{"compound": "Ga3NPAs", "space_group": "Imm2", "method": "PBEsol", "calculated density [g/cm3]": 5.185, "average distance from each atom to its closest neighbor [Å]": 2.208, "a-axis lattice constant [Å]": 3.695, "b [Å]": 3.697, "length of lattice vector c [Å]": 15.43}
{"compound": "PbSe", "space_group": "I4/mmm, No. 139", "measured": "PbSe (Fm-3m): density 8.1 g/cm³ (300 K)", "method": "rev-vdW-DF2", "calculated density [g/cm3]": 8.099, "average distance from each atom to its closest neighbor [Å]": 3.079, "a-axis lattice constant [Å]": 4.355, "length of lattice vector c [Å]": 6.189, "average distance from the Pb site to its 3 nearest neighbors [Å]": 3.079}
{"compound": "GaAl2As2Bi", "space_group": "P3m1, No. 156", "method": "r²SCAN", "calculated density [g/cm3]": 5.185, "average distance from each atom to its closest neighbor [Å]": 2.503, "a-axis lattice constant [Å]": 4.167, "length of lattice vector c [Å]": 10.27, "average distance from the Bi site to its 4 nearest neighbors [Å]": 2.668}
{"compound": "InSbTe3", "space_group": "Cc, No. 9", "method": "PBE", "calculated density [g/cm3]": 5.338, "average distance from each atom to its closest neighbor [Å]": 2.839, "a-axis lattice constant [Å]": 12.00, "b [Å]": 8.165, "length of lattice vector c [Å]": 8.127, "conventional unit-cell parameter β [degrees]": 104.6}
{"compound": "AgSn", "space_group": "R-3m", "method": "r²SCAN", "calculated density [g/cm3]": 8.603, "average distance from each atom to its closest neighbor [Å]": 2.956, "a-axis lattice constant [Å]": 3.367, "length of lattice vector c [Å]": 13.36, "shortest Sn nearest-neighbor distance [Å]": 2.956}
{"compound": "cubic VO", "measured": "density 5.6 g/cm³ (rock-salt, stoichiometric VO1.00 with many lattice vacancies, pycnometry), a = 4.09 Å (rock-salt)", "method": "LDA", "calculated density [g/cm3]": 6.508, "average distance from each atom to its closest neighbor [Å]": 2.044, "a-axis lattice constant [Å]": 4.088, "average distance from the O site to its 6 nearest neighbors [Å]": 2.044}
{"compound": "InAlN2", "space_group": "P3m1", "method": "PBE", "calculated density [g/cm3]": 5.319, "average distance from each atom to its closest neighbor [Å]": 1.967, "a-axis lattice constant [Å]": 3.336, "length of lattice vector c [Å]": 5.499, "average distance from the In site to its 4 nearest neighbors [Å]": 2.137}
{"compound": "Hf2SnSiO8", "space_group": "Immm", "method": "r²SCAN", "calculated density [g/cm3]": 7.882, "average distance from each atom to its closest neighbor [Å]": 1.912, "a-axis lattice constant [Å]": 6.553, "b [Å]": 6.592, "length of lattice vector c [Å]": 12.32}
{"compound": "ordered Ta0.4Nb0.6C", "space_group": "Amm2, No. 38", "method": "PBE", "calculated density [g/cm3]": 10.02, "average distance from each atom to its closest neighbor [Å]": 2.270, "a-axis lattice constant [Å]": 2.875, "b [Å]": 15.28, "length of lattice vector c [Å]": 5.289, "average distance from the C site to its 6 nearest neighbors [Å]": 2.275}
{"compound": "MgSn2ZnO4", "space_group": "P4mm, No. 99", "method": "rev-vdW-DF2", "calculated density [g/cm3]": 4.606, "average distance from each atom to its closest neighbor [Å]": 2.064, "a-axis lattice constant [Å]": 3.875, "length of lattice vector c [Å]": 9.389, "average distance from the Mg site to its 4 nearest neighbors [Å]": 1.997}
{"compound": "zinc blende ZnTe", "system": "under uniaxial strain of +1.5% in the [110] direction", "measured": "unstrained ZnTe (cubic, F-43m): density 5.51 g/cm³ (298 K)", "method": "PBE", "calculated density [g/cm3]": 5.393, "average distance from each atom to its closest neighbor [Å]": 2.677, "shortest center-to-vertex distance in the Zn coordination polyhedron [Å]": 2.677, "longest center-to-vertex distance in the Zn coordination polyhedron [Å]": 2.688, "mean transverse strain ε_trans [%]": -0.399}
{"compound": "ordered Ga0.5Al0.5Sb", "space_group": "Ima2, No. 46", "method": "LDA", "calculated density [g/cm3]": 4.989, "average distance from each atom to its closest neighbor [Å]": 2.633, "a-axis lattice constant [Å]": 8.620, "b [Å]": 8.621, "length of lattice vector c [Å]": 12.19}